Computed values

formula & symmetry & system & theory & remark & result \\
\hline
Cl3Cs2Tl & Immm, #71 & -1.5% biaxial strain in the (001) plane & HSE06 & - & computed energy band gap 5.01 eV \\
I3K2Na & P-3m1, #164 & - & r2SCAN & - & static dielectric constant 5.7 \\
Al4Cu2Fe & I4/mmm, #139 & - & r2SCAN+rVV10 & - & computed energy band gap 0.00 eV \\
AlGePS & P3m1, #156 & - & vdW-DF3-opt1 & - & volume 21.8 A^3/atom \\
CIrPdY2 & P4/mmm, #123 & - & LDA & - & density of states within about 0.2 eV of the Fermi energy 0.422 states/eV per atom \\
La2Pt4ZnAg3 & C222 & - & r2SCAN & - & a 5.654 Å; b-axis length 12.84 Å; unit-cell parameter c 5.640 Å; calculated density 11.74 g/cc; average nearest-neighbor distance 2.759 Å; shortest Zn–X distance (X in the first shell) 2.643 Å \\
In7Sn2 & P-31m, #162 & +0.8% biaxial strain in the (11-20) plane & PBEsol & doubtful & density of states within about 0.2 eV of the Fermi energy 0.449 states/eV per atom \\
NbZn6Zr & P4/mmm, #123 & - & r2SCAN & - & calculated density 7.665 g/cc; average nearest-neighbor distance 2.770 Å; a 3.968 Å; unit-cell parameter c 7.933 Å; ⟨d⟩ from the Zr site to its 12 NNs 2.837 Å \\
AgCuO2 & Pmna, #53 & - & PBEsol & - & density of states within about 0.2 eV of the Fermi energy 0.506 states/eV per atom \\
GaSe2 & P1, #1 & - & LDA & - & volume 23.1 A^3/atom \\
Cu6SnWSe4S4 & Imm2 & +0.8% biaxial strain in the (010) plane & HSE06 & - & a 7.922 Å; b-axis length 7.850 Å; unit-cell parameter c 11.24 Å; calculated density 5.361 g/cc; average nearest-neighbor distance 2.342 Å; shortest W–X distance (X in the first shell) 2.241 Å \\
Ba2Zn & I4/mcm, #140 & - & OFR2 & doubtful: it includes the strain energy of another functional's geometry & ΔEf -0.07 eV per atom \\